First-principles data

adsorbed Ru(CO)₄ on Ru(0001) with preadsorbed O at 5.0 atoms/nm², simulation cell of 1.59 nm² in the surface plane by optB88-vdW//rev-vdW-DF2 (remark: the same calculation in rev-vdW-DF2 missed its lab check on clean surfaces; a ligand is bound by another atom than usual; an adsorbed state may be short-lived; it may split as it lands; the clean surface's cell may differ in width) => adsorption energy difference from the bare surface (positive if weaker) 0.61 eV